compound  symmetry  functional  result
Ac2H4Te  R-3m  r2SCAN shifted to the HSE06 gap  static index of refraction (electronic only) 2.47; high-frequency dielectric constant ε_∞ 6.10; optical constant n at 589 nm 2.63; Δn(λ → ∞) 0.040; Δn at 589 nm 0.050; Abbe no. 12
CuFeO(PO4)  Pnma  r2SCAN+U shifted to the HSE06 gap  static index of refraction (electronic only) 1.91; high-frequency dielectric constant ε_∞ 3.63; optical constant n at 589 nm 1.96; Δn(λ → ∞) 0.039; Δn at 589 nm 0.044; Abbe no. 23
Na2LiCdCl5  Cmc21  r2SCAN shifted to the HSE06 gap  static index of refraction (electronic only) 1.69; high-frequency dielectric constant ε_∞ 2.84; optical constant n at 589 nm 1.71; Δn(λ → ∞) 0.016; Δn at 589 nm 0.017; Abbe no. 41
NiAs-type MgTe  -  r2SCAN+rVV10 shifted to the HSE06 gap  static index of refraction (electronic only) 2.81; high-frequency dielectric constant ε_∞ 7.92; optical constant n at 589 nm 3.10; Δn(λ → ∞) 0.023; Δn at 589 nm 0.035; photon energy at which the direct absorption coefficient reaches 1 μm⁻¹ 2.96 eV
Hf2ON2  P1  r2SCAN shifted to the HSE06 gap  static index of refraction (electronic only) 2.47; high-frequency dielectric constant ε_∞ 6.10; optical constant n at 589 nm 2.56; Δn(λ → ∞) 0.022; Δn at 589 nm 0.027; Abbe no. 21
Na2ZnGeO4  Pc  r2SCAN shifted to the HSE06 gap  static index of refraction (electronic only) 1.66; high-frequency dielectric constant ε_∞ 2.75; optical constant n at 589 nm 1.68; Δn(λ → ∞) 0.008; Δn at 589 nm 0.009; Abbe no. 37
CaAl2As2O7  R32  r2SCAN shifted to the HSE06 gap  static index of refraction (electronic only) 1.74; high-frequency dielectric constant ε_∞ 3.04; optical constant n at 589 nm 1.77; Δn(λ → ∞) 0.090; Δn at 589 nm 0.099; Abbe no. 38
RbTl2ReF8  P2/m  r2SCAN shifted to the HSE06 gap  static index of refraction (electronic only) 1.65; high-frequency dielectric constant ε_∞ 2.73; optical constant n at 589 nm 1.72; Δn(λ → ∞) 0.105; Δn at 589 nm 0.213; photon energy at which the direct absorption coefficient reaches 1 μm⁻¹ 2.41 eV
C12H9Cl2N5OZn2  C2/c  r2SCAN+rVV10 shifted to the HSE06 gap  static index of refraction (electronic only) 1.80; high-frequency dielectric constant ε_∞ 3.23; optical constant n at 589 nm 1.84; Δn(λ → ∞) 0.253; Δn at 589 nm 0.287; Abbe no. 23
YTiNbO6  P-31c  r2SCAN shifted to the HSE06 gap  static index of refraction (electronic only) 2.14; high-frequency dielectric constant ε_∞ 4.57; optical constant n at 589 nm 2.20; Δn(λ → ∞) 0.135; Δn at 589 nm 0.150; Abbe no. 27
rubidium silver copper fluoride Rb2AgCuF6  Fm-3m  r2SCAN shifted to the HSE06 gap  static index of refraction (electronic only) 2.50; high-frequency dielectric constant ε_∞ 6.24; optical constant n at 589 nm 2.45; photon energy at which the direct absorption coefficient reaches 1 μm⁻¹ 1.73 eV; calculated excess of the optical onset over the energy gap 0.36 eV; photon energy at which the direct absorption coefficient reaches 10 μm⁻¹ 1.81 eV
sodium calcium niobium oxide Na3Ca2NbO6  Fddd  r2SCAN shifted to the HSE06 gap  static index of refraction (electronic only) 1.86; high-frequency dielectric constant ε_∞ 3.45; optical constant n at 589 nm 1.90; Δn(λ → ∞) 0.025; Δn at 589 nm 0.026; Abbe no. 32
lithium iron zirconium oxide Li4FeZrO6  C2  r2SCAN+U shifted to the HSE06 gap  static index of refraction (electronic only) 2.19; high-frequency dielectric constant ε_∞ 4.78; optical constant n at 589 nm 1.65; Δn(λ → ∞) 0.210; Δn at 589 nm 1.464; photon energy at which the direct absorption coefficient reaches 1 μm⁻¹ 1.89 eV
calcium dysprosium uranium oxide Ca2DyUO6  R3  r2SCAN+U shifted to the HSE06 gap  static index of refraction (electronic only) 1.93; high-frequency dielectric constant ε_∞ 3.72; optical constant n at 589 nm 1.96; Δn(λ → ∞) 0.016; Δn at 589 nm 0.016; Abbe no. 37
thallium lanthanum plutonium telluride Tl3La2PuTe6  C2/m  r2SCAN+rVV10 shifted to the HSE06 gap  static index of refraction (electronic only) 2.85; high-frequency dielectric constant ε_∞ 8.13; optical constant n at 589 nm 3.17; Δn(λ → ∞) 0.051; Δn at 589 nm 0.133; photon energy at which the direct absorption coefficient reaches 1 μm⁻¹ 1.58 eV
LaHI2  R3m  r2SCAN+rVV10 shifted to the HSE06 gap  static index of refraction (electronic only) 2.23; high-frequency dielectric constant ε_∞ 4.96; optical constant n at 589 nm 2.32; Δn(λ → ∞) 0.012; Δn at 589 nm 0.018; Abbe no. 18
Na9ScMo6O24  R-3  r2SCAN shifted to the HSE06 gap  static index of refraction (electronic only) 1.81; high-frequency dielectric constant ε_∞ 3.27; optical constant n at 589 nm 1.85; Δn(λ → ∞) 0.016; Δn at 589 nm 0.017; Abbe no. 31
Li2SrCeCl8  P2/m  r2SCAN+rVV10 shifted to the HSE06 gap  static index of refraction (electronic only) 1.79; high-frequency dielectric constant ε_∞ 3.20; optical constant n at 589 nm 1.87; Δn(λ → ∞) 0.088; Δn at 589 nm 0.103; photon energy at which the direct absorption coefficient reaches 1 μm⁻¹ 2.74 eV
C6H16Br4N2Pb  P2_1/c  r2SCAN+rVV10 shifted to the HSE06 gap  static index of refraction (electronic only) 1.82; high-frequency dielectric constant ε_∞ 3.30; optical constant n at 589 nm 1.88; Δn(λ → ∞) 0.045; Δn at 589 nm 0.062; Abbe no. 17
cesium silver fluoride CsAg2F7  C2/c  r2SCAN shifted to the HSE06 gap  static index of refraction (electronic only) 1.73; high-frequency dielectric constant ε_∞ 2.98; optical constant n at 589 nm 1.80; Δn(λ → ∞) 0.258; Δn at 589 nm 0.288; Abbe no. 12
CaHo2S4  Pnma  r2SCAN shifted to the HSE06 gap  static index of refraction (electronic only) 2.36; high-frequency dielectric constant ε_∞ 5.57; optical constant n at 589 nm 2.49; Δn(λ → ∞) 0.077; Δn at 589 nm 0.096; photon energy at which the direct absorption coefficient reaches 1 μm⁻¹ 3.22 eV
rubidium thallium mercury chloride Rb3Tl3HgCl8  R-3m  r2SCAN+rVV10 shifted to the HSE06 gap  static index of refraction (electronic only) 1.77; high-frequency dielectric constant ε_∞ 3.13; optical constant n at 589 nm 1.81; Δn(λ → ∞) 0.022; Δn at 589 nm 0.027; Abbe no. 25
cesium holmium zinc telluride CsHoZnTe3  Cmcm  r2SCAN+rVV10 shifted to the HSE06 gap  static index of refraction (electronic only) 2.53; high-frequency dielectric constant ε_∞ 6.41; optical constant n at 589 nm 2.81; Δn(λ → ∞) 0.170; Δn at 589 nm 0.318; photon energy at which the direct absorption coefficient reaches 1 μm⁻¹ 2.25 eV
potassium radium copper fluoride KRaCuF6  P312  r2SCAN shifted to the HSE06 gap  static index of refraction (electronic only) 1.52; high-frequency dielectric constant ε_∞ 2.30; optical constant n at 589 nm 1.54; Δn(λ → ∞) 0.001; Δn at 589 nm 0.001; Abbe no. 28